First-principles data

tetragonal tin silicide (SnSi₅) in #119, +3% biaxial strain in the (001) plane | DFT-r2SCAN | calculated electronic band gap: 0.22 eV
tetragonal Al₂InPAs₂ in #119 | DFT-r2SCAN | hole eff. mass (directional harmonic avg.): 0.249 m_0